Computed values

compound & space group & functional & E_f [eV atom⁻¹] \\
\hline
trigonal ThNa2Cl6 & P-31m, trigonal & rVV10 & -2.21 \\